Simulation summary

- C16H12N2O2 [P21/c]: r2SCAN + spin-orbit coupling spin-orbit-induced spin splitting in the valence band 0.00 meV, α (VB spin splitting) 0.00 eV Å, SOC-induced conduction-band spin splitting 0.00 meV, conduction-band spin-splitting coefficient α 0.00 eV Å
- CaMg5Sb4 [P-3m1]: r2SCAN + spin-orbit coupling spin-orbit-induced spin splitting in the valence band 0.00 meV, α (VB spin splitting) 0.00 eV Å, SOC-induced conduction-band spin splitting 0.00 meV, conduction-band spin-splitting coefficient α 0.00 eV Å
- C5H9CdClN2S3 [P-1]: r2SCAN + spin-orbit coupling spin-orbit-induced spin splitting in the valence band 0.00 meV, α (VB spin splitting) 0.00 eV Å, SOC-induced conduction-band spin splitting 0.00 meV, conduction-band spin-splitting coefficient α 0.00 eV Å
- Ag3PS4 [P-43n]: r2SCAN + spin-orbit coupling spin-orbit-induced spin splitting in the valence band 0.00 meV, SOC-induced conduction-band spin splitting 0.00 meV
- C16H10ClN3O2Zn [P21/m]: r2SCAN + spin-orbit coupling spin-orbit-induced spin splitting in the valence band 0.00 meV, α (VB spin splitting) 0.00 eV Å, SOC-induced conduction-band spin splitting 0.00 meV, conduction-band spin-splitting coefficient α 0.00 eV Å
- Na2PbHgCl6 [R3]: r2SCAN + spin-orbit coupling spin-orbit-induced spin splitting in the valence band 4 meV, α (VB spin splitting) 0.07 eV Å, SOC-induced conduction-band spin splitting 12 meV, conduction-band spin-splitting coefficient α 0.26 eV Å
- Rb3AuTe2 [R-3c]: r2SCAN + spin-orbit coupling spin-orbit-induced spin splitting in the valence band 0.00 meV, α (VB spin splitting) 0.00 eV Å, SOC-induced conduction-band spin splitting 0.00 meV, conduction-band spin-splitting coefficient α 0.00 eV Å
- Ca5Ge2Te2 [Cmce]: r2SCAN + spin-orbit coupling spin-orbit-induced spin splitting in the valence band 0.00 meV, α (VB spin splitting) 0.00 eV Å, SOC-induced conduction-band spin splitting 0.00 meV, conduction-band spin-splitting coefficient α 0.00 eV Å
- C12H18BBrN3P [P-1]: r2SCAN + spin-orbit coupling spin-orbit-induced spin splitting in the valence band 0.00 meV, α (VB spin splitting) 0.00 eV Å, SOC-induced conduction-band spin splitting 0.00 meV, conduction-band spin-splitting coefficient α 0.00 eV Å
- RbHIF7 [P-1]: r2SCAN + spin-orbit coupling spin-orbit-induced spin splitting in the valence band 0.00 meV, α (VB spin splitting) 0.00 eV Å, SOC-induced conduction-band spin splitting 0.00 meV, conduction-band spin-splitting coefficient α 0.00 eV Å
- C2H3AgN6O2 [P21/c]: r2SCAN + spin-orbit coupling spin-orbit-induced spin splitting in the valence band 0.00 meV, α (VB spin splitting) 0.00 eV Å, SOC-induced conduction-band spin splitting 0.00 meV, conduction-band spin-splitting coefficient α 0.00 eV Å
- Sr2SiS4 [Pnma]: r2SCAN + spin-orbit coupling spin-orbit-induced spin splitting in the valence band 0.00 meV, α (VB spin splitting) 0.00 eV Å, SOC-induced conduction-band spin splitting 0.00 meV, conduction-band spin-splitting coefficient α 0.00 eV Å
- Ra3P2S8 [P-3m1]: r2SCAN + spin-orbit coupling spin-orbit-induced spin splitting in the valence band 0.00 meV, α (VB spin splitting) 0.00 eV Å, SOC-induced conduction-band spin splitting 0.00 meV, conduction-band spin-splitting coefficient α 0.00 eV Å
- SrCaBr4 [P2/m]: r2SCAN + spin-orbit coupling spin-orbit-induced spin splitting in the valence band 0.00 meV, α (VB spin splitting) 0.00 eV Å, SOC-induced conduction-band spin splitting 0.00 meV, conduction-band spin-splitting coefficient α 0.00 eV Å
- C12H12ClN3O5 [P-1]: r2SCAN + spin-orbit coupling spin-orbit-induced spin splitting in the valence band 0.00 meV, α (VB spin splitting) 0.00 eV Å, SOC-induced conduction-band spin splitting 0.00 meV, conduction-band spin-splitting coefficient α 0.00 eV Å
- NaLiHfCl6 [P-31c]: r2SCAN + spin-orbit coupling spin-orbit-induced spin splitting in the valence band 0.00 meV, α (VB spin splitting) 0.00 eV Å, SOC-induced conduction-band spin splitting 0.00 meV, conduction-band spin-splitting coefficient α 0.00 eV Å
- Ba6Si2HBr3 [C2/m]: r2SCAN + spin-orbit coupling spin-orbit-induced spin splitting in the valence band 0.00 meV, α (VB spin splitting) 0.00 eV Å, SOC-induced conduction-band spin splitting 0.00 meV, conduction-band spin-splitting coefficient α 0.00 eV Å
- KIn2Sn2Cl7 [Imm2]: r2SCAN + spin-orbit coupling spin-orbit-induced spin splitting in the valence band 13 meV, SOC-induced conduction-band spin splitting 230 meV, conduction-band spin-splitting coefficient α 1.3 eV Å
- Li4GeO4 [Cmcm]: r2SCAN + spin-orbit coupling spin-orbit-induced spin splitting in the valence band 0.00 meV, α (VB spin splitting) 0.00 eV Å, SOC-induced conduction-band spin splitting 0.00 meV, conduction-band spin-splitting coefficient α 0.00 eV Å
- Cs2ReO3Cl3 [Pnma]: r2SCAN + spin-orbit coupling spin-orbit-induced spin splitting in the valence band 0.00 meV, α (VB spin splitting) 0.00 eV Å, SOC-induced conduction-band spin splitting 0.00 meV, conduction-band spin-splitting coefficient α 0.00 eV Å
- C12H11N3 [P21]: r2SCAN + spin-orbit coupling spin-orbit-induced spin splitting in the valence band 0.00 meV, SOC-induced conduction-band spin splitting 0.00 meV
- LaAuS2 [C2/m]: r2SCAN + spin-orbit coupling spin-orbit-induced spin splitting in the valence band 0.00 meV, α (VB spin splitting) 0.00 eV Å, SOC-induced conduction-band spin splitting 0.00 meV, conduction-band spin-splitting coefficient α 0.00 eV Å
- CsTlAgCl3 [P21/m]: r2SCAN + spin-orbit coupling spin-orbit-induced spin splitting in the valence band 0.00 meV, α (VB spin splitting) 0.00 eV Å, SOC-induced conduction-band spin splitting 0.00 meV, conduction-band spin-splitting coefficient α 0.00 eV Å
- Ba2SrIn2As4 [C2/m]: r2SCAN + spin-orbit coupling spin-orbit-induced spin splitting in the valence band 0.00 meV, α (VB spin splitting) 0.00 eV Å, SOC-induced conduction-band spin splitting 0.00 meV, conduction-band spin-splitting coefficient α 0.00 eV Å